Q: What does DFT-r2SCAN give for Ag2 La3 (I4/mmm)?
A: The bulk resistivity times mean free path along the axis where the product is largest is 88.7 ×10⁻¹⁶ Ω m².

Q: What does DFT-r2SCAN give for ordered Mg1.5Zn4.5Ag (Immm)?
A: The bulk resistivity times mean free path along the axis where the product is largest is 14.4 ×10⁻¹⁶ Ω m².

Task: estimate the DFT-r2SCAN result for C3 Ga3 Mn4 Sc2 (C2/c).
Answer: bulk resistivity times mean free path along the axis where the product is largest 104 ×10⁻¹⁶ Ω m² and transport spin polarization Pt 9 %

Task: estimate the DFT-r2SCAN result for Ge1 Nb1 Sc1 (P4/nmm).
Answer: bulk resistivity times mean free path along the axis where the product is largest 26.9 ×10⁻¹⁶ Ω m² and transport spin polarization Pt 19 %